ordered ZnS0.4Se0.4Te0.2 (R3m) by GGA-PBEsol => lowest optical-branch frequency at the BZ center (negative for an imaginary mode) 34.22 cm⁻¹, direction-averaged lattice contribution to the thermal conductivity at 300 K 8.738 W/mK, basal-plane (⊥ c) lattice thermal conductivity at T = 300 K 9.972 W/mK, average κ_L at 300 K (isotopically pure) 9.077 W/mK
Ca4N2ClI (P-6m2), -1% uniaxial strain along [11-20] by HSE => computed E_g 3.4 eV
PdIn2 (Fm-3m) by BEEF-vdW => compression modulus 60 GPa
PtNiTe4 (P2/m) by rVV10 => density of states N(E) averaged over approximately E_F ± 0.2 eV 0.532 states/eV per atom, arithmetic mean of the Voigt and Reuss shear moduli 26.57 GPa, VRH-averaged elastic modulus E 68.34 GPa, Poisson's ratio ν_H in the Hill approximation 0.286
NbPd2Al (P4/mmm) by HISS => compression modulus 194 GPa
Rb2PdO2 (Immm) by HSE => computed E_g 3.0 eV
TaTiV2N4 (Pmm2) by r²SCAN+SOC => volume per atom 9 Å^3/atom
LuRuIrGa2 (I-4m2) by HSE => ΔE_f -0.7 eV atom⁻¹
RbSnH (P21/m) by GGA-PBEsol => transverse wave speed c_T in a polycrystalline solid 1.441 km s⁻¹, Debye characteristic temperature from elastic data 154.9 K
Ga2AlN2P (Imm2) by HSE => computed smallest valence-to-conduction band gap at the same k-point 1.182 eV
Ba2HfTaO6 (Fm-3m) by SevenNet-0 (machine-learned potential) => arithmetic mean of the Voigt and Reuss shear moduli 73.47 GPa, VRH-averaged elastic modulus E 190.3 GPa, elastic constant C11 281.6 GPa, elastic constant C12 91.15 GPa, elastic constant C44 61.71 GPa, Poisson's ratio ν_H in the Hill approximation 0.295
Ga2SiSe (I-42d), +0.5% biaxial strain in the (100) plane by r²SCAN (remark: without LO-TO splitting) => top zone-centre optical mode 410 cm⁻¹
In4Co (I4/m), on the lattice of Mg4Co by BEEF-vdW => density of states N(E) averaged over approximately E_F ± 0.2 eV 0.702 states/eV per atom
Al6PAs5 (P-4m2), at 2 GPa by GFN1-xTB (tight binding) => volume per atom 21 Å^3/atom
ordered ScAsS0.5Te2.5 (R3m) by r²SCAN (remark: doubtful) => effective mass of electrons 0.34 m₀
Ti3Zn2Ga (P4/mmm), -1.5% biaxial strain in the (001) plane by PET-OMat-S (machine-learned potential) => lowest optical-branch frequency at the BZ center (negative for an imaginary mode) 100.8 cm⁻¹